r2SCAN predicts that an O atom (bonded to 1 In, 1 Ga and 2 Zn at 1.88 to 2.21 Å) in InGaZnO₄ (amorphous, low density, 5.53 g/cm³) (defect-free, melt-quenched sample 5) (remark: such values missed their lab check; a learned potential made the glass) has a quadrupole coupling C_Q of ¹⁷O of -1.65 MHz and a field-gradient asymmetry η of 0.88. r2SCAN gives an O atom (bonded to 2 In and 1 Ga; 2.97 Å from the defect) at an O vacancy holding one H (charge +1; as H on metal; the missing O was bonded to 2 In and 1 Ga; nearest metals In at 2.0 Å, In at 2.4 Å, Ga at 2.4 Å, Ga at 3.2 Å and Zn at 3.5 Å) in amorphous In-Ga-Zn oxide (In:Ga:Zn = 3:1:2) (remark: such values missed their lab check; a learned potential made the glass) a quadrupole coupling C_Q of ¹⁷O of 6.25 MHz and a field-gradient asymmetry η of 0.47. r2SCAN predicts that an O atom (bonded to 3 In; 3.13 Å from the defect) at an O vacancy holding one H (charge +1; as H on metal; the missing O was bonded to 1 In and 2 Ga; nearest metals In at 1.9 Å, Ga at 2.4 Å, Ga at 2.7 Å, Zn at 3.2 Å and Zn at 3.3 Å) in amorphous 2:1:1 indium-gallium-zinc oxide (remark: such values missed their lab check; a learned potential made the glass) has a quadrupole coupling C_Q of ¹⁷O of -4.93 MHz and a field-gradient asymmetry η of 0.89. r2SCAN gives an O atom (bonded to 1 In and 2 Zn; 3.58 Å from the defect) at an O vacancy (charge 0; the missing O was bonded to 3 In and 1 Zn; nearest metals In at 1.9 Å, In at 2.2 Å, Zn at 2.3 Å, In at 2.3 Å and Zn at 3.2 Å) in amorphous 4:2:3 indium-gallium-zinc oxide (remark: such values missed their lab check; a learned potential made the glass; it may ionize in a larger cell) a quadrupole coupling C_Q of ¹⁷O of 4.06 MHz and a field-gradient asymmetry η of 0.83. HSE06 on r²SCAN geometries predicts that an O atom (bonded to 1 Ga and 3 Zn; 3.28 Å from the defect) at an O vacancy holding one H (charge +1; as H on metal; the missing O was bonded to 1 In, 1 Ga and 2 Zn; nearest metals Zn at 1.9 Å, Ga at 1.9 Å, In at 2.2 Å, Zn at 2.4 Å and In at 3.4 Å) in amorphous 1:1:2 indium-gallium-zinc oxide (remark: such values missed their lab check; a learned potential made the glass) has a quadrupole coupling C_Q of ¹⁷O of 2.22 MHz. LAK on r²SCAN geometries predicts that an O atom (bonded to 2 In and 1 Ga; 3.37 Å from the defect) at an O vacancy (charge +2; the missing O was bonded to 4 In; nearest metals In at 2.4 Å, Ga at 2.4 Å, In at 2.6 Å, In at 2.7 Å and In at 2.7 Å) in amorphous In-Ga-Zn oxide (In:Ga:Zn = 3:1:1) (remark: such values missed their lab check; a learned potential made the glass; the structure isn't a minimum in HSE06) has a quadrupole coupling C_Q of ¹⁷O of 2.80 MHz. HSE06 on r²SCAN geometries predicts that an O atom (bonded to 2 In and 1 Ga; 2.29 Å from the defect) at interstitial H (charge +1; as a hydroxyl; nearest metals In at 2.7 Å, In at 2.8 Å, In at 2.8 Å, Ga at 3.0 Å and In at 3.2 Å) in amorphous In-Ga oxide (In:Ga = 3:1) (remark: such values missed their lab check; a learned potential made the glass; includes a lasting rearrangement of the glass; the sign means little, as η is near 1) has a quadrupole coupling C_Q of ¹⁷O of 4.35 MHz. r2SCAN gives an O atom (bonded to 3 In at 2.05 to 2.16 Å) in non-crystalline In₂O₃ (defect-free, melt-quenched sample 3) (remark: such values missed their lab check; a learned potential made the glass) a quadrupole coupling C_Q of ¹⁷O of 5.60 MHz and a field-gradient asymmetry η of 0.23. LAK on r²SCAN geometries gives an O atom (bonded to 2 In and 2 Zn; 2.57 Å from the defect) at an O vacancy holding one H (charge -1; as H on metal; the missing O was bonded to 1 In and 3 Zn; nearest metals Zn at 1.8 Å, Zn at 2.1 Å, In at 2.2 Å, Zn at 2.4 Å and Zn at 3.3 Å) in amorphous indium-zinc oxide (1:1 In:Zn) (remark: such values missed their lab check; a learned potential made the glass; it may ionize in a larger cell; metals trap two of the electrons, and in HSE06 such forms are almost never as stable as charge +1) a quadrupole coupling C_Q of ¹⁷O of 1.68 MHz. HSE06 on r²SCAN geometries predicts that an O atom (neighbours Zn at 1.94 Å (which has 4 O), Zn at 1.95 Å (4 O), In at 2.02 Å (3 O); 2.99 Å from the defect) at an O vacancy holding one H (charge -1; as H on metal; the missing O was bonded to 3 In and 1 Ga; nearest metals In at 2.2 Å, In at 2.2 Å, Ga at 2.6 Å, In at 2.9 Å and In at 3.0 Å) in amorphous 4:1:1 indium-gallium-zinc oxide (remark: such values missed their lab check; a learned potential made the glass; metals trap two of the electrons, and in HSE06 such forms are almost never as stable as charge +1; includes a lasting rearrangement of the glass; the sign means little, as η is near 1) has a quadrupole coupling C_Q of ¹⁷O of 4.27 MHz and a field-gradient asymmetry η of 0.99. LAK on r²SCAN geometries predicts that an O atom (bonded to 3 Ga at 1.80 to 2.09 Å) in amorphous gallium-zinc oxide (5:1 Ga:Zn) (defect-free, melt-quenched sample 2) (remark: such values missed their lab check; a learned potential made the glass) has a quadrupole coupling C_Q of ¹⁷O of 5.68 MHz. LAK on r²SCAN geometries gives an O atom (bonded to 2 Ga and 2 Zn; 3.46 Å from the defect) at an O vacancy holding two H (charge +2; as one H on metal and a hydroxyl; the missing O was bonded to 2 In and 1 Ga; nearest metals Ga at 1.9 Å, In at 2.1 Å, In at 2.2 Å, Ga at 3.2 Å and Ga at 3.2 Å) in amorphous 1:3:2 indium-gallium-zinc oxide (remark: such values missed their lab check; a learned potential made the glass) a quadrupole coupling C_Q of ¹⁷O of -1.82 MHz. LAK on r²SCAN geometries predicts that an O atom (bonded to 3 Zn; 3.12 Å from the defect) at an O vacancy (charge 0; the missing O was bonded to 2 Ga and 2 Zn; nearest metals Ga at 1.4 Å, Ga at 1.6 Å, Zn at 2.1 Å, Zn at 2.6 Å and Ga at 3.4 Å) in amorphous Ga-Zn oxide (Ga:Zn = 2:1) (remark: such values missed their lab check; a learned potential made the glass) has a quadrupole coupling C_Q of ¹⁷O of 4.73 MHz. HSE06 on r²SCAN geometries predicts that an O atom (bonded to 1 In and 3 Zn; 3.80 Å from the defect) at an O vacancy holding two H (charge +2; as one H on metal and a hydroxyl; the missing O was bonded to 1 In and 3 Zn; nearest metals Zn at 2.0 Å, Zn at 2.3 Å, Zn at 2.4 Å, In at 2.4 Å and Zn at 3.2 Å) in amorphous In-Zn oxide (In:Zn = 1:3) (remark: such values missed their lab check; a learned potential made the glass) has a quadrupole coupling C_Q of ¹⁷O of 3.46 MHz. r2SCAN predicts that an O atom (bonded to 3 Ga; 3.87 Å from the defect) at interstitial H (charge -1; as H on metal; nearest metals Ga at 1.6 Å, Ga at 1.7 Å, Ga at 2.9 Å, Ga at 3.1 Å and Ga at 3.2 Å) in amorphous 1:4:1 indium-gallium-zinc oxide (remark: such values missed their lab check; a learned potential made the glass; usually not the lowest form at this charge) has a quadrupole coupling C_Q of ¹⁷O of 4.46 MHz and a field-gradient asymmetry η of 0.53. LAK on r²SCAN geometries gives an O atom (bonded to 1 In, 1 Ga and 1 Zn at 1.84 to 2.17 Å) in amorphous 2:2:1 indium-gallium-zinc oxide (defect-free, melt-quenched sample 1) (remark: such values missed their lab check; a learned potential made the glass) a quadrupole coupling C_Q of ¹⁷O of 4.02 MHz. LAK on r²SCAN geometries gives an O atom (bonded to 1 Ga and 2 Zn; 2.89 Å from the defect) at an O vacancy holding one H (charge -1; as H on metal; the missing O was bonded to 1 In and 2 Zn; nearest metals Zn at 1.8 Å, In at 2.1 Å, Zn at 2.8 Å, Zn at 2.8 Å and Zn at 3.0 Å) in amorphous 1:3:6 indium-gallium-zinc oxide (remark: such values missed their lab check; a learned potential made the glass; it may ionize in a larger cell; metals trap two of the electrons, and in HSE06 such forms are almost never as stable as charge +1) a quadrupole coupling C_Q of ¹⁷O of 2.04 MHz. r2SCAN predicts that an O atom (bonded to 1 In and 3 Zn; 2.05 Å from the defect) at interstitial H (charge +1; as a hydroxyl; nearest metals Zn at 2.4 Å, Zn at 2.5 Å, In at 2.6 Å, In at 2.7 Å and In at 2.9 Å) in amorphous indium-zinc oxide (2:1 In:Zn) (remark: such values missed their lab check; a learned potential made the glass) has a quadrupole coupling C_Q of ¹⁷O of -2.62 MHz and a field-gradient asymmetry η of 0.08. LAK on r²SCAN geometries gives an O atom (bonded to 2 In and 2 Zn; 3.03 Å from the defect) at an O vacancy (charge 0; the missing O was bonded to 2 In and 2 Zn; nearest metals Zn at 1.7 Å, In at 1.8 Å, In at 2.1 Å, Zn at 2.9 Å and Zn at 3.5 Å) in amorphous indium-zinc oxide (1:2 In:Zn) (remark: such values missed their lab check; a learned potential made the glass; it may ionize in a larger cell) a quadrupole coupling C_Q of ¹⁷O of 1.40 MHz. HSE06 on r²SCAN geometries predicts that an O atom (bonded to 1 In and 3 Zn; 3.63 Å from the defect) at an O vacancy holding one H (charge +1; as H on metal; the missing O was bonded to 1 Ga and 3 Zn; nearest metals Ga at 1.7 Å, Zn at 1.9 Å, Zn at 2.5 Å, Zn at 2.6 Å and Zn at 3.2 Å) in amorphous 1:1:4 indium-gallium-zinc oxide (remark: such values missed their lab check; a learned potential made the glass; includes a lasting rearrangement of the glass) has a quadrupole coupling C_Q of ¹⁷O of -2.49 MHz. r2SCAN gives an O atom (bonded to 1 Ga and 3 Zn; 2.96 Å from the defect) at an O vacancy holding one H (charge -1; as H on metal; the missing O was bonded to 2 Ga and 2 Zn; nearest metals Ga at 1.3 Å, Zn at 1.8 Å, Zn at 2.1 Å, Zn at 3.2 Å and Zn at 3.4 Å) in amorphous gallium-zinc oxide (1:1 Ga:Zn) (remark: such values missed their lab check; a learned potential made the glass; metals trap two of the electrons, and in HSE06 such forms are almost never as stable as charge +1) a quadrupole coupling C_Q of ¹⁷O of 2.73 MHz and a field-gradient asymmetry η of 0.41. LAK on r²SCAN geometries gives an O atom (bonded to 4 In; 3.29 Å from the defect) at an O vacancy holding two H (charge +2; as one H on metal and a hydroxyl; the missing O was bonded to 3 In; nearest metals In at 1.8 Å, In at 2.3 Å, In at 2.3 Å, In at 3.2 Å and In at 3.6 Å) in amorphous In-Ga-Zn oxide (In:Ga:Zn = 10:1:1) (remark: such values missed their lab check; a learned potential made the glass) a quadrupole coupling C_Q of ¹⁷O of 2.45 MHz.